Simulation summary

formula, space group, system, theory, calculated direct band gap [eV], measured
Ga₂AlPAs₂, I4̄m2, "(1 0 0) surface plane, 4.0 Å film", HSE06@PBE, 2.427, -
SnTe2, Pa-3, "(001) surface, 14.9 Å film", r2SCAN, 0.611, -
AlAs, -, "film with its surfaces parallel to the (110) planes, about 12 Å thick, with N for the outermost As", rSCAN, 0.219, -
GeBiSbTe₄, Pm, "two-dimensional structure, 1 layer", r2SCAN, 0.690, "bulk GeBiSbTe4 (trigonal, R-3m): band gap 0.2 eV"
zinc-blende Si₀.₅Ge₀.₅, -, "(1 1 0) surface plane, 17.7 Å film, hydrogen-capped", HSE06@PBE, 1.423, -
HfTiO4, C2/m, "(100) surface, 15.1 Å film", RPBE, 2.498, -
ordered AgI₀.₅Br₀.₅, P4/nmm, -, HSE06@PBE, 3.320, -
In₂GaP₃, Imm2, "(0 1 0) surface plane, 12.1 Å film", HSE06@PBE, 1.872, -
GeSiO4, P-421m, "(100) surface, 8.6 Å film", PBE+D3, 3.045, -
Li₂TaNbO₆, Amm2, "(0 1 0) surface plane, 13.3 Å film", HSE06@PBE, 5.306, -
InI, Cmcm, -, HSE06@PBE, 1.660, -
In₂GaP₂As, P3m1, "(112̄0) surface plane, 6.2 Å film", PBEsol, 0.704, -